Computed values

crystal & symmetry & case & functional & remark & log₁₀ D$_{tr}$ of Cu in the defect-free crystal at 600 K (uMLIP-MD, value or upper bound) [cm²/s] & log₁₀ σ$_{ion}$ of Cu (value or upper limit, 600 K, perfect crystal, uMLIP-MD) [S/cm] \\
\hline
CuInP2S6 & Cc & element: Cu, temperature: 600, vacancies: 0 & PET-MAD, by classical dynamics & an upper limit & -6.35 & -2.21 \\
double perovskite Cs$_{2}$BiCuBr$_{6}$ & - & element: Cu, temperature: 600, vacancies: 0 & PET-MAD, by classical dynamics & an upper limit & -6.22 & -2.33 \\